DFT results

Compound & Symmetry & Case & Functional & Result \\
\hline
monoclinic cobalt aluminum silicide CoAl2Si & C2/m, No. 12 & - & r²SCAN & D_calc 4.30 g/cm^3; E_compound − E_competing phases 211 meV per atom; cohesive energy of the solid 4.29 eV per atom; N(EF) 0.26 per eV per atom \\
orthorhombic Mn-Fe-Ga compound MnFe6Ga6 & Immm, No. 71 & - & r²SCAN & D_calc 7.52 g/cm^3; cohesive energy of the solid 3.86 eV per atom; N(EF) 0.327 per eV per atom \\
cubic Hf-Mn-Co compound Hf4MnCo3 & Im-3m, No. 229 & - & r²SCAN+rVV10 & D_calc 12.62 g/cm^3; E_compound − E_competing phases 40 meV per atom; cohesive energy of the solid 5.96 eV per atom; N(EF) 0.46 per eV per atom \\
orthorhombic TaC2O6 & Imma, No. 74 & - & r²SCAN+rVV10 & D_calc 4.31 g/cm^3; E_compound − E_competing phases 55 meV per atom; cohesive energy of the solid 6.51 eV per atom \\
trigonal Hf-V-Zn compound HfVZn2 & P3m1, No. 156 & - & r²SCAN & D_calc 9.31 g/cm^3; E_compound − E_competing phases 47 meV per atom; cohesive energy of the solid 3.66 eV per atom; N(EF) 0.47 per eV per atom \\
tetragonal lutetium manganese silicide LuMn4Si2 & P4_2/mnm, No. 136 & - & r²SCAN & D_calc 6.95 g/cm^3; E_compound − E_competing phases -9 meV per atom; cohesive energy of the solid 4.25 eV per atom; N(EF) 0.49 per eV per atom \\
ScGeO2(BO3) & P21/c & - & r²SCAN+rVV10 & D_calc 4.49 g/cm^3; E_compound − E_competing phases 28 meV per atom; cohesive energy of the solid 6.37 eV per atom \\
tetragonal Mg-Hf-V compound Mg2HfV & P4/nmm, No. 129 & - & r²SCAN & D_calc 5.71 g/cm^3; E_compound − E_competing phases 16 meV per atom; cohesive energy of the solid 3.60 eV per atom; N(EF) 0.59 per eV per atom \\
hexagonal AlSc3C2OF2 & P6_3mc, No. 186 & - & r²SCAN & D_calc 3.69 g/cm^3; E_compound − E_competing phases 39 meV per atom; cohesive energy of the solid 6.26 eV per atom \\
tetragonal V2NF3 & P4/mmm, No. 123 & - & r²SCAN+U & D_calc 4.33 g/cm^3; E_compound − E_competing phases 265 meV per atom \\
tetragonal V-Rh-Pt compound VRh2Pt & P4/mmm, No. 123 & - & r²SCAN & D_calc 13.54 g/cm^3; E_compound − E_competing phases -3 meV per atom; cohesive energy of the solid 5.78 eV per atom; N(EF) 0.82 per eV per atom \\
MnHfN2 & P2/c & - & r²SCAN & D_calc 9.46 g/cm^3; cohesive energy of the solid 6.08 eV per atom \\
monoclinic zinc gold gallium selenide ZnAu3GaSe4 & Cm, No. 8 & - & r²SCAN+rVV10 & D_calc 8.52 g/cm^3; E_compound − E_competing phases 69 meV per atom; cohesive energy of the solid 3.34 eV per atom; N(EF) 0.18 per eV per atom \\
WSb2Se5 & C2 & - & r²SCAN+rVV10 & D_calc 6.61 g/cm^3; E_compound − E_competing phases 65 meV per atom; cohesive energy of the solid 3.78 eV per atom \\
Pd2InSb3 & C2221 & no spin & r²SCAN+rVV10 & D_calc 8.64 g/cm^3; cohesive energy of the solid 3.58 eV per atom; N(EF) 0.388 per eV per atom \\
CuAlSnF7 & P1 & - & r²SCAN+rVV10 & D_calc 4.70 g/cm^3; E_compound − E_competing phases 74 meV per atom; cohesive energy of the solid 4.59 eV per atom \\
AgBiRuO4 & P1 & - & r²SCAN+rVV10 & D_calc 8.70 g/cm^3; E_compound − E_competing phases 77 meV per atom; cohesive energy of the solid 4.41 eV per atom; N(EF) 0.22 per eV per atom \\
trigonal aluminum zirconium molybdenum sulfide AlZrMoS5 & P3, No. 143 & - & r²SCAN+rVV10 & D_calc 3.86 g/cm^3; E_compound − E_competing phases 69 meV per atom; cohesive energy of the solid 5.18 eV per atom; N(EF) 0.17 per eV per atom \\
tetragonal V4LiO4F & I4/m, No. 87 & - & r²SCAN+U & D_calc 4.88 g/cm^3 \\
monoclinic Zr2SiO6 & P2_1/c, No. 14 & - & r²SCAN & D_calc 5.37 g/cm^3; cohesive energy of the solid 7.12 eV per atom \\
orthorhombic zirconium vanadium oxide ZrVO3 & Pnma, No. 62 & - & r²SCAN+U & D_calc 5.80 g/cm^3; E_compound − E_competing phases 85 meV per atom \\
CaZr5C3 & P21/m & - & r²SCAN & D_calc 5.23 g/cm^3; E_compound − E_competing phases 60 meV per atom; cohesive energy of the solid 6.61 eV per atom; N(EF) 0.46 per eV per atom \\
ScZr2Be3Si3 & P-62m & - & r²SCAN & D_calc 4.25 g/cm^3; E_compound − E_competing phases 3 meV per atom; cohesive energy of the solid 5.26 eV per atom; N(EF) 0.25 per eV per atom \\
Rb2Cr2Se2S & C2/m & - & r²SCAN+rVV10 & D_calc 4.17 g/cm^3; cohesive energy of the solid 3.46 eV per atom \\